Computed values

## NbWTe4 [P-6m2], P substituting for Te (next to 3 W), 1 in 16
rev-vdW-DF2 results
remark: doubtful: the average over energy may be far from the value at the Fermi level itself, and can even change the other way
DOS within ~0.4 eV of E_F: 0.543 states/eV per atom

## HfPdSi [Pnma], (001) surface, 7.5 Å film
PBEsol results
work function Φ: 3.99 eV

## RuO2, thin (100)-oriented layer, about 9 Å thick, with selenium in place of the outermost oxygen
LDA results
work function Φ: 5.25 eV

## NbP [I41md], W substituting for Nb, 1 in 18
AM05 results
remark: doubtful: it includes the strain energy of another functional's geometry
energy of substitution: 1.06 eV